DFT results

DFT-HSE06 predicts that YGe2TaO8 in I-4m2 has a theoretical width of the largest electronic gap close to E$_F$ of 5.302 eV and a theoretical occupied-unoccupied gap of 5.302 eV. DFT-HSE06 gives the (010) surface of CoCu7 in P21/m (3.7 Å film) a theoretical bandgap of 0.0 eV.